Simulation summary

At the DFT-HSE06 level, O on C's site next to a vacancy of Si in 4H-SiC in P63mc (4H polytype, charge +1, spin 3/2, on the hexagonal site of C and the quasi-cubic site of Si, about Cs symmetry, nucleus: Si with 4 C at 1.83 to 1.89 Å, 1.83 Å from the atom with the most spin, mean of 2 alike) (remark: a state with opposed spins is lower; not HSE06's ground state; the isotropic part lacks core polarization) shows a ²⁹Si HFC A<sub>xx</sub> (principal value of smallest magnitude) of 11.0 MHz, a middle principal silicon-29 HFC value by magnitude of 11.1 MHz and a ²⁹Si principal hyperfine coupling constant of largest magnitude of 11.7 MHz.